First-principles data

Compound  Symmetry  Theory  Result
Ba3Pd7Sn2  R-3m  r2SCAN meta-GGA  average Bader volume per Ba atom 25.0 Å3; average Bader volume per Pd atom 21.8 Å3; average Bader volume per Sn atom 19.2 Å3
SrPdAl4  Cmcm  r2SCAN meta-GGA  strontium electric field gradient (V_zz) 4.66 ×10²¹ V/m²; electric field gradient asymmetry η at the strontium nucleus 0.32; magnitude of C_Q(Sr) 34.4 MHz; position of the highest-frequency peak in the strontium NQR spectrum 5.68 MHz; palladium electric field gradient (V_zz) 1.97 ×10²¹ V/m²; electric field gradient asymmetry η at the palladium nucleus 0.94